[DFT-r2SCAN] Sr3Ag8 in Immm: average Bader volume of Sr = 20.6 Å³, average Bader volume of Ag = 26.8 Å³
[DFT-r2SCAN] Hf2PdGa in P4/mmm: average Bader volume of Hf = 15.4 Å³, average Bader volume of Pd = 20.6 Å³, average Bader volume of Ga = 20.0 Å³
[DFT-r2SCAN] RhCuZnGa in F-43m: average Bader volume of Rh = 17.3 Å³, average Bader volume of Cu = 11.9 Å³, average Bader volume of Zn = 11.2 Å³, average Bader volume of Ga = 12.2 Å³
[r²SCAN+rVV10] Ni3PtSe8 in R-3m: average Bader volume of Ni = 10.4 Å³, average Bader volume of Pt = 17.2 Å³, average Bader volume of Se = 24.1 Å³
[r²SCAN+U] Li4Cu3AcF12 in Im-3: average Bader volume of Li = 2.8 Å³, average Bader volume of Cu = 11.0 Å³, average Bader volume of Ac = 18.4 Å³, average Bader volume of F = 12.4 Å³
[r²SCAN+U] BaHoFe2O5 in Pmma: average Bader volume of Ba = 22.1 Å³, average Bader volume of Ho = 12.7 Å³, average Bader volume of Fe = 9.2 Å³, average Bader volume of O = 12.7 Å³
[r²SCAN+rVV10] C5H3BrN2S in P21/c: average Bader volume of C = 9.3 Å³, average Bader volume of H = 4.6 Å³, average Bader volume of N = 15.9 Å³, average Bader volume of S = 25.7 Å³, average Bader volume of Br = 33.1 Å³
[r²SCAN+rVV10] C13H12N4O2 in P-1: average Bader volume of C = 9.4 Å³, average Bader volume of H = 5.6 Å³, average Bader volume of O = 16.0 Å³, average Bader volume of N = 16.2 Å³
[DFT-r2SCAN] Ba2RhPt3Sn4 in P-4m2: average Bader volume of Ba = 25.3 Å³, average Bader volume of Rh = 22.7 Å³, average Bader volume of Pt = 27.1 Å³, average Bader volume of Sn = 21.4 Å³
[r²SCAN+rVV10] C13H17BrO3 in P21: average Bader volume of C = 9.7 Å³, average Bader volume of H = 5.7 Å³, average Bader volume of O = 15.7 Å³, average Bader volume of Br = 37.3 Å³
[DFT-r2SCAN] Y2Pd3In5 in Cmc21: average Bader volume of Y = 16.7 Å³, average Bader volume of Pd = 23.4 Å³, average Bader volume of In = 22.3 Å³
[DFT-r2SCAN] NaCuPaS3 in Cmcm: average Bader volume of Na = 10.3 Å³, average Bader volume of Cu = 13.3 Å³, average Bader volume of Pa = 19.8 Å³, average Bader volume of S = 29.7 Å³